First-principles data

1. reactant complex (RC) for the insertion reaction MoOCl₃ + SiF₂ → MoO(SiClF₂)Cl₂ in the gas phase, calculated as a doublet: ωB97X-D3(BJ) entropy at 298 K and 1 bar relative to the separated reactants -176.7 J/(mol K), Mo-F distance (additional bond between the two reactants) 2.14 Å, Mo-F Mayer bond order (additional bond between the two reactants) 0.29, total Hirshfeld charge on the first reactant's atoms 0.04 e, net spin population on the first reactant's atoms 0.98
2. reactant-complex minimum on the gas-phase potential energy surface for the oxidative addition NiCl₂ + SiH₂Cl₂ → NiH(SiHCl₂)Cl₂, total spin 1: ωB97X-D3(BJ) entropy at 298 K and 1 bar relative to the separated reactants -133.6 J/(mol K), Ni-Cl distance (additional bond between the two reactants) 2.39 Å, Ni-Cl Mayer bond order (additional bond between the two reactants) 0.41, total Hirshfeld charge on the first reactant's atoms -0.16 e, net spin population on the first reactant's atoms 1.94
3. reactant complex of the gas-phase abstraction Al(CH3CH(CH3)O)(CH3)2 + NH2 → Al(CH3CH(CH2)O)(CH3)2 + NH3, calculated as a doublet: ωB97X-D3(BJ) entropy at 298 K and 1 bar relative to the separated reactants -143.7 J/(mol K), Al-N distance (additional bond between the two reactants) 1.79 Å, Al-N Mayer bond order (additional bond between the two reactants) 1.16, total Hirshfeld charge on the first reactant's atoms 0.21 e, net spin population on the first reactant's atoms 0.95
4. product complex of the gas-phase ligand exchange Ir(Me-amd)(CO)2 + Zn(C2H5)2 → Ir(C2H5)(CO)2 + Zn(Me-amd)(C2H5), singlet; Me-amd: N,N'-dimethylacetamidinate: ωB97X-D3(BJ) entropy at 298 K and 1 bar relative to the separated reactants -208.3 J/(mol K), Ir-Zn distance (additional bond between the two reactants) 2.51 Å, Ir-Zn Mayer bond order (additional bond between the two reactants) 0.44, total Hirshfeld charge on the first reactant's atoms 0.00 e
5. the reactant complex of the gas-phase addition MoO2Br2 + SiH3N(CH3)2 → MoO(N(CH3)2)(SiH3O)Br2, singlet: ωB97X-D3(BJ) entropy at 298 K and 1 bar relative to the separated reactants -198.7 J/(mol K), total Hirshfeld charge on the first reactant's atoms -0.19 e
6. the product complex of the gas-phase abstraction WOCl4 + GeH3 → WOCl3 + GeH3Cl, doublet: ωB97X-D3(BJ) entropy at 298 K and 1 bar relative to the separated reactants -134.5 J/(mol K), total Hirshfeld charge on the first reactant's atoms -0.28 e, net spin population on the first reactant's atoms 0.99
7. reactant complex (RC) for Ga(CH₃)₃ + (CH₃)₂NNH₂ → Ga(CH₃N(CH₃)NH)(CH₃)₂ + CH₄ (protolysis, gas phase), singlet spin state: ωB97X-D3(BJ) entropy at 298 K and 1 bar relative to the separated reactants -182.7 J/(mol K), total Hirshfeld charge on the first reactant's atoms -0.27 e
8. the product complex of the gas-phase protolysis Ti(N(CH3)2)2Cl2 + N2H4 → Ti(N(CH3)2)(NH2NH)Cl2 + HN(CH3)2, singlet: ωB97X-D3(BJ) entropy at 298 K and 1 bar relative to the separated reactants -196.5 J/(mol K), total Hirshfeld charge on the first reactant's atoms -0.16 e
9. intermediate in the gas-phase exchange of ligands between MoOCl₃ and Zn(C₂H₅)₂ to give MoO(C₂H₅)Cl₂ and Zn(C₂H₅)Cl, doublet, with both the old and the new bonds, off the path: ωB97X-D3(BJ) entropy at 298 K and 1 bar relative to the separated reactants -189.2 J/(mol K), Cl-Zn distance (additional bond between the two reactants) 2.59 Å, Cl-Zn Mayer bond order (additional bond between the two reactants) 0.29, total Hirshfeld charge on the first reactant's atoms -0.16 e, net spin population on the first reactant's atoms 0.98
10. the reactant complex of the gas-phase abstraction Co(tmeda)Cl2 + NH2 → Co(CH3N(CH2)CH2CH2N(CH3)CH3)Cl2 + NH3, triplet; tmeda: tetramethylethylenediamine: ωB97X-D3(BJ) (remark: spin-contaminated) entropy at 298 K and 1 bar relative to the separated reactants -170.5 J/(mol K), Co-N distance (additional bond between the two reactants) 1.92 Å, Co-N Mayer bond order (additional bond between the two reactants) 0.83, total Hirshfeld charge on the first reactant's atoms 0.05 e, net spin population on the first reactant's atoms 2.42
11. reactant complex of the gas-phase ligand exchange Rh(acac)(cod) + AlCl3 → Rh(cod)Cl + Al(acac)Cl2, singlet; acac: acetylacetonate, cod: 1,5-cyclooctadiene: ωB97X-D3(BJ) entropy at 298 K and 1 bar relative to the separated reactants -175.7 J/(mol K), total Hirshfeld charge on the first reactant's atoms 0.34 e
12. reactant complex of the gas-phase silylation Mo(N(CH3)2)4 + SiH2Cl2 → Mo(N(CH3)2)3(SiHCl2) + HN(CH3)2, singlet spin state: ωB97X-D3(BJ) entropy at 298 K and 1 bar relative to the separated reactants -203.4 J/(mol K), Mo-Cl distance (additional bond between the two reactants) 2.70 Å, Mo-Cl Mayer bond order (additional bond between the two reactants) 0.39, N-Si distance (additional bond between the two reactants) 1.97 Å, N-Si Mayer bond order (additional bond between the two reactants) 0.62, total Hirshfeld charge on the first reactant's atoms 0.22 e
13. product complex of the gas-phase ligand exchange Rh(C2H4)2(acac) + AlCl3 → Rh(C2H4)2Cl + Al(acac)Cl2, singlet; acac: acetylacetonate: ωB97X-D3(BJ) entropy at 298 K and 1 bar relative to the separated reactants -166.3 J/(mol K), Rh-Cl distance (additional bond between the two reactants) 2.40 Å, Rh-Cl Mayer bond order (additional bond between the two reactants) 0.49, total Hirshfeld charge on the first reactant's atoms 0.19 e
14. post-reaction complex for the gas-phase ligand metathesis TiHCl₃ + SiH₄ → TiH₂Cl₂ + SiH₃Cl, singlet spin state: ωB97X-D3(BJ) entropy at 298 K and 1 bar relative to the separated reactants -123.1 J/(mol K), total Hirshfeld charge on the first reactant's atoms -0.11 e
15. reactant complex of the gas-phase protolysis VOCl₃ + (CH₃)₂NNH₂ → VO(CH₃N(CH₃)NH)Cl₂ + HCl, singlet spin state: ωB97X-D3(BJ) entropy at 298 K and 1 bar relative to the separated reactants -184.8 J/(mol K), total Hirshfeld charge on the first reactant's atoms -0.26 e
16. product complex of the gas-phase abstraction Cu(dmap)2 + OH → Cu(CH3N(CH3)CHCH(CH3)O)(dmap) + H2O, singlet; dmap: 1-dimethylamino-2-propoxide: ωB97X-D3(BJ) entropy at 298 K and 1 bar relative to the separated reactants -112.2 J/(mol K), total Hirshfeld charge on the first reactant's atoms 0.21 e